{"compound": "Zr2Si (dizirconium silicide)", "space_group": "I4/mcm", "system": "ε = +2.4% along [110], all other strain components zero", "experiment": "unstrained Zr2Si (tetragonal, I4/mcm): band gap 0 eV (metallic, no gap)", "method": "rVV10", "calculated energy gap [eV]": 0.00}